Compound, Symmetry, System, Functional, N(E) within ~0.2 eV of EF [states/eV per atom]
TcF₆, R3̄, at 1 GPa, v2-sregTM, 1.626